Calculated properties

tetragonal SrRuIrSi2 (I-4m2)
functional: DFT (PBEsol)
resistivity times mean free path, ρλ (in the basal plane): 19.85 10⁻¹⁶ Ω m²
resistivity times mean free path, ρλ (along c): 11.45 10⁻¹⁶ Ω m²
Poisson's ratio (Hill average): 0.207
longitudinal speed of sound in a polycrystal: 5.150 km/s
transverse speed of sound in a polycrystal: 3.130 km/s
elastic Debye temperature: 396.0 K